Calculated properties

tetragonal Ta₂Te₅ [I4/mmm, #139] was studied in r2SCAN meta-GGA, where its calculated band gap equals 0.00 eV.
In2AlGaN4 [Cm] (+0.5% biaxial strain in the (100) plane) was studied in HSE06@PBE, where its calculated band gap equals 1.84 eV.
Mo2SSe3 [P3m1] was studied in GFN1-xTB (tight binding) (remark: doubtful: it relaxed to a cell whose proportions differ from the given one's by over 8%), where its calculated band gap equals 0.80 eV.
Ta2WMo3 [Amm2] (+2.25% shear strain between [001] and [100]) was studied in r2SCAN+rVV10, where its calculated band gap equals 0.00 eV.